Computed values

r²SCAN+rVV10 predicts that C2H4 adsorbed on bare monoclinic ZrO2(-111) (coverage 0.75 per nm², intact) has a shortest bond from adsorbate C to surface Zr of 2.94 Å, a largest change in C-C bond length on adsorption of 0.008 Å and a largest change in C-H bond length on adsorption of 0.003 Å.